Simulation summary

Q: What does GGA-PBE give for HfVO4 (No. 65) (+1.6% uniaxial strain along [100])?
A: The average volume per atom is 11.6 Å³ per atom.

Task: estimate the r²SCAN result for Sr2NiTeO6 (P4/mbm) (remark: doubtful: it includes the strain energy of another functional's geometry).
Answer: formation energy from the elements -1.98 eV/atom

Task: estimate the GGA-PBE result for HfZr2NbO8 (No. 25) (-1.6% uniaxial strain along [001]).
Answer: longest center-to-vertex distance in the Hf coordination polyhedron 2.076 Å and average lateral strain 0.168 %

Task: estimate the GGA-PBEsol result for Zr5Ge3 (No. 193) (+3% uniaxial strain along [0001], other dimensions held) (remark: doubtful).
Answer: E(ε) − E(0) 12.41 meV atom⁻¹

Q: What does r2SCAN+D3(BJ) give for W2Sn2S7Se (No. 6)?
A: The average DOS within approximately ±0.4 eV of the Fermi level is 0.289 states/eV per atom.

Q: What does HSE06@PBE give for K3HI2 (No. 123) (on the lattice of Rb3HI2)?
A: The calculated band gap Eg is 4.16 eV.

Q: What does r²SCAN give for InAlO3 (No. 8)?
A: The average volume per atom is 11.1 Å³ per atom.

Task: estimate the GGA-PBEsol result for Hf2TiP2O (No. 139).
Answer: formation energy from the elements -1.46 eV/atom

Task: estimate the EAM (force field) result for Fe3Ni4 (No. 12) (-3% biaxial strain in the (100) plane).
Answer: E(ε) − E(0) 27.88 meV atom⁻¹ and mean biaxial stress (tension positive) -14.78 GPa

Q: What does LDA give for RuO4 (No. 15)?
A: The average volume per atom is 13.0 Å³ per atom.

Task: estimate the rigid-ion Morse (force field) result for GeSi2O6 (No. 21) (+2% biaxial strain in the (100) plane, other dimensions held).
Answer: E(ε) − E(0) 10.56 meV atom⁻¹ and mean biaxial stress (tension positive) 5.497 GPa

Task: estimate the GGA-PBEsol result for hexagonal close-packed Pt (+1.5% biaxial strain in the (0001) plane).
Answer: length of lattice vector a 2.769 Å, lattice constant c 4.615 Å, ρ_calc 21.15 g/cm³, mean nearest-neighbour distance 2.769 Å, shortest Pt–neighbor distance in the first coordination shell 2.769 Å and longest center-to-vertex distance in the Pt coordination polyhedron 2.807 Å
Measurements on unstrained Pt (Fm-3m) find a density of 21.45 g/cm³ (pure).

Q: What does SCAN give for ordered Na0.5Li0.5Te (No. 194) (on the lattice of NaLiSe2)?
A: The calculated band gap Eg is 0.29 eV.

Task: estimate the SevenNet-0 (machine-learned potential) result for PbTi2ZrO6 (No. 123) (remark: without LO-TO splitting).
Answer: highest Γ-point phonon frequency 744 cm^-1

Task: estimate the GGA-PBE result for Rb3K3Cu2O2 (P-4m2).
Answer: calculated band gap Eg 0.24 eV

Q: What does GGA-PBE give for In5AlP6 (Pm) (+1% biaxial strain in the (001) plane)?
A: The longest center-to-vertex distance in the In coordination polyhedron is 2.638 Å and the strain perpendicular to the (001) plane is -0.535 %.